{"formula": "BHCl2* dissociation to BHCl* + Cl* at the (321) surface of molybdenum", "xc": "r2SCAN+rVV10//rev-vdW-DF2", "remark": "not checked against measurements", "reaction energy E_rxn, non-interacting separate adsorbates [eV]": -1.41}
{"formula": "a-SiO2 (4.1 OH/nm²)", "case": "reaction O-H* + HfCl4 → O-HfCl3* + HCl at a full inhibitor layer of trimethoxy(propyl)silane (bound by Si(nPr)(OMe)3 + H* → SiC5H13O2* + CH4O; 2.8 per nm²), less one molecule per cell,, cell footprint 1.45 nm²", "xc": "HSE06-D3(BJ)//r2SCAN+rVV10", "remark": "not checked against measurements; one patch of a glass that a learned potential made; the slab has a lower form", "ΔE, separated reactants → adsorbed products [eV]": -1.28}
{"formula": "clean ruthenium (0001) surface", "case": "reaction HfCl4 → HfCl3* + Cl* at a full inhibitor layer of 1,3-dimethylimidazol-2-ylidene (bound by IMe → C5H7N2* + ½ H2; 3.8 per nm²), cell footprint 1.57 nm²", "xc": "optB88-vdW//r2SCAN+rVV10", "remark": "not checked against measurements", "ΔE, separated reactants → adsorbed products [eV]": 0.81}
{"formula": "SiHOC(CH3)(CHC(CH3)(O))(a) → SiOC(CH3)(CHC(CH3)(O))(a) + H(a) on nickel(111)", "xc": "RPBE//rev-vdW-DF2", "remark": "not checked against measurements", "reaction energy E_rxn, non-interacting separate adsorbates [eV]": -0.10}
{"formula": "surface decomposition of Rh(CH2CHCCH2)* to Rh* + CH2CHCCH2* over Rh(211)", "xc": "rev-vdW-DF2", "remark": "this method puts whole depositions too far uphill", "reaction energy E_rxn, non-interacting separate adsorbates [eV]": 0.23}